Computed values

Compound & Symmetry & Functional & E_form [eV atom⁻¹] & lab value \\
\hline
vacancy-ordered double perovskite Rb2ZrCl6 & - & r2SCAN+rVV10 & -2.3 & - \\
Ba1 Cu2 Ge2 & I4/mmm, no. 139 & DFT-r2SCAN & -0.3 & - \\
MnP-type RhSb & - & DFT-r2SCAN & -0.5 & - \\
vacancy-ordered double perovskite Rb2HfBr6 & - & r2SCAN+rVV10 & -1.9 & - \\
Br6 Cs2 Ti1 & Fm-3m, no. 225 & r2SCAN+rVV10 & -1.8 & formation enthalpy -1553 kJ/mol, or -1.788 eV/atom \\
Ag2 Ge2 Sr1 & I4/mmm, no. 139 & DFT-r2SCAN & -0.4 & - \\